Calculated properties

reaction of [Ru(H2O)6]²⁺ with C2H3N3 in water to give [Ru(C2H3N3)(H2O)5]²⁺ and H2O, ligand, in any protonation state: 1,2,4-triazole / PBE0-D3(BJ)/SMD//B3LYP-D4 with 12 explicit outer waters (remark: the same calculation in ωB97M-V/SMD missed its lab check; the method's mean absolute error on like measurements is 2.2 log units; a structure keeps a stray imaginary mode) / common logarithm of the equilibrium binding constant at 25 °C 9.1
the aqueous equilibrium [Au(NH3)(H2O)]⁺ + NH3 ⇌ [Au(NH3)2]⁺ + H2O / ωB97M-V/SMD//B3LYP-D4 with 12 explicit outer waters plus a DLPNO-CCSD(T) correction found without them (remark: the same calculation in ωB97M-V/SMD missed its lab check; the method's mean absolute error on like measurements is 2.3 log units) / common logarithm of the equilibrium binding constant at 25 °C 12.8
association of [Sn(H2O)5]²⁺ and NH3 yielding [Sn(NH3)(H2O)5]²⁺ in aqueous medium / DLPNO-CCSD(T)/CBS//B3LYP-D4 plus ωB97M-V/SMD solvation with no outer waters (remark: the same calculation in ωB97M-V/SMD missed its lab check; the method's mean absolute error on like measurements is 9.5 log units) / common logarithm of the equilibrium binding constant at 25 °C 4.9
coordination of the CN⁻ anion to [Cu(H2O)4]⁺ in water to yield neutral [Cu(CN)(H2O)3] and release one H2O, ligand, in any protonation state: cyanide / ωB97M-V/SMD//B3LYP-D4 with 12 explicit outer waters plus a DLPNO-CCSD(T) correction found without them (remark: the same calculation in ωB97M-V/SMD missed its lab check; the method's mean absolute error on like measurements is 2.3 log units) / common logarithm of the equilibrium binding constant at 25 °C 15.9
the aqueous equilibrium [HfF(H2O)7]³⁺ + F⁻ ⇌ [HfF2(H2O)6]²⁺ + H2O / r2SCAN-D4/SMD//B3LYP-D4 with no outer waters (remark: the same calculation in ωB97M-V/SMD missed its lab check; the method's mean absolute error on like measurements is 8.8 log units) / common logarithm of the equilibrium binding constant at 25 °C 28.5
reaction of [Ce(H2O)8]³⁺ with C2H4NO2⁻ in water to give [Ce(C2H4NO2)(H2O)7]²⁺ and H2O, ligand, in any protonation state: glycinate / r2SCAN-D4/SMD//B3LYP-D4 with no outer waters (remark: the same calculation in ωB97M-V/SMD missed its lab check; the method's mean absolute error on like measurements is 8.8 log units; Ce's f orbital was held fixed, which can move it by several kJ/mol) / common logarithm of the equilibrium binding constant at 25 °C 8.7
the aqueous equilibrium [Ce(H2O)8]³⁺ + HPO4²⁻ ⇌ [Ce(HPO4)(H2O)8]⁺, ligand, in any protonation state: phosphate / PBE0-D3(BJ)/SMD//B3LYP-D4 with no outer waters (remark: the same calculation in ωB97M-V/SMD missed its lab check; the method's mean absolute error on like measurements is 8.8 log units) / common logarithm of the equilibrium binding constant at 25 °C 14.1
aqueous equilibrium [Zn(H2O)6]²⁺ + P2O7⁴⁻ ⇌ [Zn(P2O7)(H2O)4]²⁻ + 2 H2O, ligand, in any protonation state: pyrophosphate / LC-ωPBE-D3(BJ)/SMD//B3LYP-D4 with no outer waters (remark: the same calculation in ωB97M-V/SMD missed its lab check; the method's mean absolute error on like measurements is 8.8 log units) / common logarithm of the equilibrium binding constant at 25 °C 28.2
formation of [Co(C4H4O6)(H2O)4]⁺ from [Co(H2O)6]³⁺ and C4H4O6²⁻ in aqueous solution with release of 2 H2O, ligand, in any protonation state: L-tartrate / PBE0-D3(BJ)/SMD//B3LYP-D4 with 12 explicit outer waters (remark: the same calculation in ωB97M-V/SMD missed its lab check; the method's mean absolute error on like measurements is 2.2 log units) / common logarithm of the equilibrium binding constant at 25 °C 13.7
reaction of [Ru(H2O)6]³⁺ with C3H3N2⁻ in water to give [Ru(C3H4N2)(OH)(H2O)4]²⁺ and H2O, ligand, in any protonation state: pyrazole / ωB97M-V/C-PCM//B3LYP-D4 with no outer waters (remark: the same calculation in ωB97M-V/SMD missed its lab check) / common logarithm of the equilibrium binding constant at 25 °C 43.3
reaction of [Pb(H2O)6]²⁺ with NH3 in water to give [Pb(NH3)(H2O)5]²⁺ and H2O / r2SCAN-D4/SMD//B3LYP-D4 with no outer waters (remark: the same calculation in ωB97M-V/SMD missed its lab check; the method's mean absolute error on like measurements is 8.8 log units) / common logarithm of the equilibrium binding constant at 25 °C 3.8
reaction of [Zn(H2O)6]²⁺ with NH3 in water to give [Zn(NH3)(H2O)5]²⁺ and H2O / PBE0-D3(BJ)/SMD//B3LYP-D4 with no outer waters (remark: the same calculation in ωB97M-V/SMD missed its lab check; the method's mean absolute error on like measurements is 8.8 log units) / common logarithm of the equilibrium binding constant at 25 °C 5.9
reaction of [Zn(H2O)6]²⁺ with NO3⁻ in water to give [Zn(NO3)(H2O)5]⁺ and H2O, ligand, in any protonation state: nitrate / ωB97M-V/SMD//B3LYP-D4 with no outer waters (remark: this method missed its lab check; the method's mean absolute error on like measurements is 8.1 log units) / common logarithm of the equilibrium binding constant at 25 °C 0.3 / ΔG°_rxn(25 °C) -1.9 kJ/mol
reaction of [Mg(H2O)6]²⁺ with H2PO4⁻ in water to give [Mg(H2PO4)(H2O)5]⁺ and H2O, ligand, in any protonation state: phosphate / LC-ωPBE-D3(BJ)/SMD//B3LYP-D4 with no outer waters (remark: the same calculation in ωB97M-V/SMD missed its lab check; the method's mean absolute error on like measurements is 8.8 log units) / common logarithm of the equilibrium binding constant at 25 °C 4.2
the aqueous equilibrium [Cu(C2H3O2)(H2O)] + C2H3O2⁻ ⇌ [Cu(C2H3O2)2]⁻ + H2O, ligand, in any protonation state: acetate / ωB97M-V/C-PCM//B3LYP-D4 with no outer waters (remark: the same calculation in ωB97M-V/SMD missed its lab check) / common logarithm of the equilibrium binding constant at 25 °C 8.0
the aqueous equilibrium [Pt(H2O)4]²⁺ + NH3 ⇌ [Pt(NH3)(H2O)3]²⁺ + H2O / LC-ωPBE-D3(BJ)/SMD//B3LYP-D4 with no outer waters (remark: the same calculation in ωB97M-V/SMD missed its lab check; the method's mean absolute error on like measurements is 8.8 log units) / common logarithm of the equilibrium binding constant at 25 °C 17.5
aqueous-phase conversion of [In(H2O)6]³⁺ to [In(C5H7O2)(H2O)4]²⁺ by uptake of C5H7O2⁻ and loss of 2 H2O, ligand, in any protonation state: acetylacetonate / ωB97M-V/SMD//B3LYP-D4 with no outer waters (remark: this method missed its lab check; the method's mean absolute error on like measurements is 8.1 log units; a structure keeps a stray imaginary mode) / common logarithm of the equilibrium binding constant at 25 °C 20.3 / ΔG°_rxn(25 °C) -116.1 kJ/mol
the aqueous equilibrium [Ba(H2O)9]²⁺ + C2H6O7P2²⁻ ⇌ [Ba(C2H6O7P2)(H2O)6] + 3 H2O, ligand, in any protonation state: 1-hydroxyethane-1,1-diphosphonate / ωB97M-V/C-PCM//B3LYP-D4 with no outer waters (remark: the same calculation in ωB97M-V/SMD missed its lab check) / common logarithm of the equilibrium binding constant at 25 °C 13.6
reaction of [Ga(H3SiO4)(H2O)5]²⁺ with H3SiO4⁻ in water to give [Ga(H3SiO4)2(H2O)4]⁺ and H2O, ligand, in any protonation state: silicate / PBE0-D3(BJ)/SMD//B3LYP-D4 with no outer waters (remark: the same calculation in ωB97M-V/SMD missed its lab check; the method's mean absolute error on like measurements is 8.8 log units) / common logarithm of the equilibrium binding constant at 25 °C 17.2
aqueous-phase conversion of [Al(H2O)6]³⁺ to [Al(C6H4NO2)(H2O)4]²⁺ by uptake of C6H4NO2⁻ and loss of 2 H2O, ligand, in any protonation state: picolinate / PBE0-D3(BJ)/SMD//B3LYP-D4 with no outer waters (remark: the same calculation in ωB97M-V/SMD missed its lab check; the method's mean absolute error on like measurements is 8.8 log units) / common logarithm of the equilibrium binding constant at 25 °C 18.1
reaction of [Co(H2O)6]³⁺ with C2H3O2⁻ in water to give [Co(C2H3O2)(H2O)5]²⁺ and H2O, ligand, in any protonation state: acetate / ωB97M-V/SMD//B3LYP-D4 with no outer waters (remark: this method missed its lab check; the method's mean absolute error on like measurements is 8.1 log units) / common logarithm of the equilibrium binding constant at 25 °C 17.3 / ΔG°_rxn(25 °C) -98.8 kJ/mol
reaction of [Ba(H2O)9]²⁺ with HO2⁻ in water to give [Ba(HO2)(H2O)8]⁺ and H2O, ligand, in any protonation state: peroxide / LC-ωPBE-D3(BJ)/SMD//B3LYP-D4 with no outer waters (remark: the same calculation in ωB97M-V/SMD missed its lab check; the method's mean absolute error on like measurements is 8.8 log units) / common logarithm of the equilibrium binding constant at 25 °C 2.5
the aqueous equilibrium [Zn(H2O)6]²⁺ + H2P2O7²⁻ ⇌ [Zn(H2P2O7)(H2O)4] + 2 H2O, ligand, in any protonation state: pyrophosphate / LC-ωPBE-D3(BJ)/SMD//B3LYP-D4 with no outer waters (remark: the same calculation in ωB97M-V/SMD missed its lab check; the method's mean absolute error on like measurements is 8.8 log units) / common logarithm of the equilibrium binding constant at 25 °C 12.7
the aqueous equilibrium [Pt(H2O)4]²⁺ + C3H4N2 ⇌ [Pt(C3H4N2)(H2O)3]²⁺ + H2O, ligand, in any protonation state: pyrazole / r2SCAN-D4/SMD//B3LYP-D4 with 12 explicit outer waters (remark: the same calculation in ωB97M-V/SMD missed its lab check; the method's mean absolute error on like measurements is 1.9 log units) / common logarithm of the equilibrium binding constant at 25 °C 12.7
ligand-exchange equilibrium [In(H2O)6]³⁺ + SO4²⁻ ⇄ [In(SO4)(H2O)5]⁺ + H2O in aqueous medium, ligand, in any protonation state: sulfate / ωB97M-V/C-PCM//B3LYP-D4 with no outer waters (remark: the same calculation in ωB97M-V/SMD missed its lab check) / common logarithm of the equilibrium binding constant at 25 °C 26.8
aqueous equilibrium [Y(H2O)8]³⁺ + HPO4²⁻ ⇌ [Y(HPO4)(H2O)8]⁺, ligand, in any protonation state: phosphate / ωB97M-V/C-PCM//B3LYP-D4 with no outer waters (remark: the same calculation in ωB97M-V/SMD missed its lab check) / common logarithm of the equilibrium binding constant at 25 °C 26.7
the aqueous equilibrium [In(H2O)6]³⁺ + C8H4O4²⁻ ⇌ [In(C8H5O4)(OH)(H2O)4]⁺ + H2O, ligand, in any protonation state: phthalate / ωB97M-V/SMD//B3LYP-D4 with no outer waters (remark: this method missed its lab check; the method's mean absolute error on like measurements is 8.1 log units) / common logarithm of the equilibrium binding constant at 25 °C 16.5 / ΔG°_rxn(25 °C) -94.2 kJ/mol
reaction of [Fe(H2O)6]³⁺ with C2H3N3 in water to yield [Fe(C2H3N3)(H2O)5]³⁺ and H2O, ligand, in any protonation state: 1,2,3-triazole / r2SCAN-D4/SMD//B3LYP-D4 with 12 explicit outer waters (remark: the same calculation in ωB97M-V/SMD missed its lab check; the method's mean absolute error on like measurements is 1.9 log units) / common logarithm of the equilibrium binding constant at 25 °C -1.7
aqueous equilibrium [TaF6]⁻ + F⁻ ⇌ [TaF7]²⁻ / r2SCAN-D4/SMD//B3LYP-D4 with 12 explicit outer waters (remark: the same calculation in ωB97M-V/SMD missed its lab check; the method's mean absolute error on like measurements is 1.9 log units) / common logarithm of the equilibrium binding constant at 25 °C 2.4
the aqueous equilibrium [Pb(H2O)6]²⁺ + C6H4O2²⁻ ⇌ [Pb(C6H4O2)(H2O)2] + 4 H2O, ligand, in any protonation state: catecholate / DLPNO-CCSD(T)/CBS//B3LYP-D4 plus ωB97M-V/SMD solvation with no outer waters (remark: the same calculation in ωB97M-V/SMD missed its lab check; the method's mean absolute error on like measurements is 9.5 log units) / common logarithm of the equilibrium binding constant at 25 °C 33.0
coordination of the HO2⁻ anion to [Cr(HO2)2(H2O)4]⁺ in water to yield neutral [Cr(HO2)3(H2O)3] and release one H2O, ligand, in any protonation state: peroxide / r2SCAN-D4/SMD//B3LYP-D4 with 12 explicit outer waters (remark: the same calculation in ωB97M-V/SMD missed its lab check; the method's mean absolute error on like measurements is 1.9 log units) / common logarithm of the equilibrium binding constant at 25 °C 3.9
aqueous equilibrium [Cu(CN)3]²⁻ + CN⁻ ⇌ [Cu(CN)4]³⁻, ligand, in any protonation state: cyanide / r2SCAN-D4/SMD//B3LYP-D4 with no outer waters (remark: the same calculation in ωB97M-V/SMD missed its lab check; the method's mean absolute error on like measurements is 8.8 log units) / common logarithm of the equilibrium binding constant at 25 °C 3.0